r2SCAN meta-GGA gives an O atom (bonded to 1 In and 2 Ga; 3.83 Å from the defect) at interstitial H (charge -1; as H on metal; nearest metals In at 1.8 Å, In at 2.9 Å, Zn at 3.3 Å, In at 3.4 Å and Zn at 3.5 Å) in low-density amorphous InGaZnO4 (5.24 g/cm³) (remark: not checked against measurements; a learned potential made the glass; usually not the lowest form at this charge; without the cell's charged background, about 0.2 eV higher per unit of positive charge; with the core hole its sign may differ) an initial-state contribution to the O 1s binding energy shift from the average over O atoms in the defect-free film of -0.39 eV and an initial-state ΔBE(O 1s) vs. the same atom without the defect of 0.00 eV. r2SCAN meta-GGA predicts that an O atom (bonded to 5 Zn; 3.94 Å from the defect) at interstitial H (charge -1; as a hydroxyl; nearest metals Ga at 2.4 Å, Zn at 2.5 Å, Zn at 2.5 Å, Zn at 2.6 Å and Zn at 3.0 Å) in amorphous Ga-Zn oxide (Ga:Zn = 1:5) (remark: not checked against measurements; a learned potential made the glass; it may ionize in a larger cell; metals trap two of the electrons, and in HSE06 such forms are almost never as stable as charge +1; includes a lasting rearrangement of the glass; without the cell's charged background, about 0.2 eV higher per unit of positive charge; with the core hole its sign may differ) has an initial-state contribution to the O 1s binding energy shift from the average over O atoms in the defect-free film of -0.43 eV and an initial-state ΔBE(O 1s) vs. the same atom without the defect of -0.07 eV. r2SCAN meta-GGA predicts that an O atom (bonded to 2 In, 1 Ga and 1 Zn; 2.98 Å from the defect) at an O vacancy holding one H (charge +1; as H on metal; the missing O was bonded to 1 In, 1 Ga and 2 Zn; nearest metals Zn at 2.0 Å, Zn at 2.0 Å, In at 2.2 Å, Ga at 2.5 Å and Zn at 3.4 Å) in In-Ga-Zn oxide (amorphous, 1:1:2 metal atomic ratio) (remark: not checked against measurements; a learned potential made the glass; without the cell's charged background, about 0.2 eV higher per unit of positive charge; with the core hole its sign may differ) has an initial-state contribution to the O 1s binding energy shift from the average over O atoms in the defect-free film of 0.65 eV and an initial-state ΔBE(O 1s) vs. the same atom without the defect of 0.21 eV. r2SCAN meta-GGA predicts that an O atom (bonded to 3 In and 1 Ga; 3.75 Å from the defect) at interstitial H (charge +1; as a hydroxyl; nearest metals Ga at 2.4 Å, Zn at 2.6 Å, In at 2.7 Å, Ga at 2.8 Å and In at 2.9 Å) in In-Ga-Zn oxide (amorphous, 2:2:1 metal atomic ratio) (remark: not checked against measurements; a learned potential made the glass; without the cell's charged background, about 0.2 eV higher per unit of positive charge; with the core hole its sign may differ) has an initial-state contribution to the O 1s binding energy shift from the average over O atoms in the defect-free film of 0.14 eV and an initial-state ΔBE(O 1s) vs. the same atom without the defect of 0.13 eV. r2SCAN meta-GGA predicts that an O atom (bonded to 2 In and 1 Ga; 2.91 Å from the defect) at an O vacancy holding one H (charge +1; as H on metal; the missing O was bonded to 1 In and 2 Ga; nearest metals Zn at 2.0 Å, In at 2.3 Å, Ga at 2.7 Å, Ga at 3.1 Å and Ga at 3.4 Å) in In-Ga-Zn oxide (amorphous, 1:4:1 metal atomic ratio) (remark: not checked against measurements; a learned potential made the glass; includes a lasting rearrangement of the glass; without the cell's charged background, about 0.2 eV higher per unit of positive charge; with the core hole its sign may differ) has an initial-state contribution to the O 1s binding energy shift from the average over O atoms in the defect-free film of -0.06 eV and an initial-state ΔBE(O 1s) vs. the same atom without the defect of -0.18 eV. r2SCAN meta-GGA predicts that an O atom (bonded to 2 In and 1 Ga; 2.77 Å from the defect) at interstitial H (charge -1; as H on metal; nearest metals Zn at 1.7 Å, In at 1.9 Å, In at 3.0 Å, In at 3.3 Å and Ga at 3.4 Å) in In-Ga-Zn oxide (amorphous, 3:1:1 metal atomic ratio) (remark: not checked against measurements; a learned potential made the glass; usually not the lowest form at this charge; without the cell's charged background, about 0.2 eV higher per unit of positive charge; with the core hole its sign may differ) has an initial-state contribution to the O 1s binding energy shift from the average over O atoms in the defect-free film of 0.21 eV and an initial-state ΔBE(O 1s) vs. the same atom without the defect of -0.07 eV. r2SCAN meta-GGA predicts that an O atom (bonded to 3 In and 1 Zn; 3.15 Å from the defect) at an O vacancy (charge +2; the missing O was bonded to 1 In and 2 Ga; nearest metals In at 2.1 Å, Ga at 2.6 Å, Ga at 2.7 Å, Zn at 3.2 Å and In at 3.3 Å) in amorphous In-Ga-Zn oxide (In:Ga:Zn = 2:1:1) (remark: not checked against measurements; a learned potential made the glass; without the cell's charged background, about 0.2 eV higher per unit of positive charge; with the core hole its sign may differ) has an initial-state contribution to the O 1s binding energy shift from the average over O atoms in the defect-free film of 0.28 eV and an initial-state ΔBE(O 1s) vs. the same atom without the defect of 0.13 eV. r2SCAN meta-GGA gives an O atom (bonded to 2 In, 1 Ga and 1 Zn; to 1 In, 1 Ga and 1 Zn without the defect; 2.69 Å from the defect) at an O vacancy holding two H (charge 0; as two H on metals; the missing O was bonded to 1 In, 1 Ga and 2 Zn; nearest metals Zn at 2.0 Å, Zn at 2.0 Å, Ga at 2.5 Å, In at 2.8 Å and Zn at 3.1 Å) in amorphous In-Ga-Zn oxide (In:Ga:Zn = 2:1:2) (remark: not checked against measurements; a learned potential made the glass; includes a lasting rearrangement of the glass; with the core hole its sign may differ) an initial-state contribution to the O 1s binding energy shift from the average over O atoms in the defect-free film of -0.32 eV and an initial-state ΔBE(O 1s) vs. the same atom without the defect of -0.23 eV. r2SCAN meta-GGA predicts that an O atom (bonded to 3 In and 1 Ga; 3.29 Å from the defect) at interstitial H (charge -1; as a hydroxyl; nearest metals In at 2.6 Å, In at 2.8 Å, In at 2.8 Å, In at 2.9 Å and Ga at 3.0 Å) in a-In-Ga-O (cation ratio In:Ga = 3:1) (remark: not checked against measurements; a learned potential made the glass; the structure isn't a minimum in HSE06; it may ionize in a larger cell; metals trap two of the electrons, and in HSE06 such forms are almost never as stable as charge +1; includes a lasting rearrangement of the glass; without the cell's charged background, about 0.2 eV higher per unit of positive charge; with the core hole its sign may differ) has an initial-state contribution to the O 1s binding energy shift from the average over O atoms in the defect-free film of 0.19 eV and an initial-state ΔBE(O 1s) vs. the same atom without the defect of 0.01 eV. r2SCAN meta-GGA predicts that an O atom (bonded to 3 In; 3.18 Å from the defect) at an O vacancy (charge +2; the missing O was bonded to 2 In and 1 Ga; nearest metals In at 2.1 Å, In at 2.4 Å, Ga at 2.6 Å, Ga at 3.6 Å and In at 3.7 Å) in a-In-Ga-O (cation ratio In:Ga = 1:1) (remark: not checked against measurements; a learned potential made the glass; includes a lasting rearrangement of the glass; without the cell's charged background, about 0.2 eV higher per unit of positive charge; with the core hole its sign may differ) has an initial-state contribution to the O 1s binding energy shift from the average over O atoms in the defect-free film of -0.45 eV and an initial-state ΔBE(O 1s) vs. the same atom without the defect of 0.02 eV. r2SCAN meta-GGA predicts that an O atom (bonded to 1 In, 1 Ga and 1 Zn; 3.04 Å from the defect) at interstitial H (charge -1; as a hydroxyl; nearest metals Zn at 2.5 Å, Ga at 2.5 Å, In at 2.7 Å, In at 2.8 Å and Ga at 3.0 Å) in In-Ga-Zn oxide (amorphous, 3:2:1 metal atomic ratio) (remark: not checked against measurements; a learned potential made the glass; metals trap two of the electrons, and in HSE06 such forms are almost never as stable as charge +1; without the cell's charged background, about 0.2 eV higher per unit of positive charge; with the core hole its sign may differ) has an initial-state contribution to the O 1s binding energy shift from the average over O atoms in the defect-free film of -0.06 eV and an initial-state ΔBE(O 1s) vs. the same atom without the defect of -0.08 eV. r2SCAN meta-GGA gives an O atom (bonded to 3 Ga; 3.05 Å from the defect) at interstitial H (charge +1; as a hydroxyl; nearest metals Ga at 2.5 Å, Ga at 2.6 Å, Ga at 2.6 Å, Ga at 3.2 Å and Ga at 3.3 Å) in amorphous form of Ga2O3 (remark: not checked against measurements; a learned potential made the glass; without the cell's charged background, about 0.2 eV higher per unit of positive charge; with the core hole its sign may differ) an initial-state contribution to the O 1s binding energy shift from the average over O atoms in the defect-free film of -0.03 eV and an initial-state ΔBE(O 1s) vs. the same atom without the defect of 0.04 eV. r2SCAN meta-GGA predicts that an O atom (bonded to 3 In and 1 Zn; 2.56 Å from the defect) (the higher in shift of 2 such) at interstitial H (charge -1; as H on metal; nearest metals In at 1.9 Å, In at 1.9 Å, In at 2.5 Å, In at 2.8 Å and Zn at 3.3 Å) in In-Ga-Zn oxide (amorphous, 5:1:3 metal atomic ratio) (remark: not checked against measurements; a learned potential made the glass; usually not the lowest form at this charge; without the cell's charged background, about 0.2 eV higher per unit of positive charge; with the core hole its sign may differ) has an initial-state contribution to the O 1s binding energy shift from the average over O atoms in the defect-free film of -0.37 eV and an initial-state ΔBE(O 1s) vs. the same atom without the defect of -0.08 eV. r2SCAN meta-GGA gives an O atom (bonded to 1 Ga and 3 Zn; 2.54 Å from the defect) at an O vacancy (charge +2; the missing O was bonded to 1 In and 3 Zn; nearest metals Zn at 2.4 Å, Zn at 2.4 Å, Zn at 2.4 Å, In at 2.6 Å and Zn at 3.1 Å) in In-Ga-Zn oxide (amorphous, 1:1:4 metal atomic ratio) (remark: not checked against measurements; a learned potential made the glass; includes a lasting rearrangement of the glass; without the cell's charged background, about 0.2 eV higher per unit of positive charge; with the core hole its sign may differ) an initial-state contribution to the O 1s binding energy shift from the average over O atoms in the defect-free film of 0.12 eV and an initial-state ΔBE(O 1s) vs. the same atom without the defect of 0.35 eV. r2SCAN meta-GGA predicts that interstitial H (charge +1) in amorphous Ga-Zn oxide (Ga:Zn = 1:2) (remark: not checked against measurements; a learned potential made the glass; without the cell's charged background, about 0.2 eV higher per unit of positive charge; with the core hole its sign may differ; most sites include a lasting rearrangement of the glass) has a mean of 8 per-site averages of the initial-state O 1s XPS binding energy shift for non-hydroxyl oxygen within 4 Å of the defect, with respect to the same atoms in its absence of 0.09 eV, an initial-state O 1s binding energy shift (averaged over non-hydroxyl O within 4 Å of the defect, relative to the same atoms in the defect-free structure, minimum of 8 sites) of 0.00 eV and an initial-state O 1s binding energy shift (averaged over non-hydroxyl O within 4 Å of the defect, relative to the same atoms in the defect-free structure, maximum of 8 sites) of 0.14 eV. r2SCAN meta-GGA predicts that an O atom (bonded to 3 In; 3.10 Å from the defect) at an O vacancy (charge 0; the missing O was bonded to 3 In; nearest metals In at 1.7 Å, In at 2.0 Å, In at 2.6 Å, In at 3.8 Å and In at 3.8 Å) in amorphous form of In2O3 (remark: not checked against measurements; a learned potential made the glass; it may ionize in a larger cell; with the core hole its sign may differ) has an initial-state contribution to the O 1s binding energy shift from the average over O atoms in the defect-free film of 0.39 eV and an initial-state ΔBE(O 1s) vs. the same atom without the defect of 0.40 eV.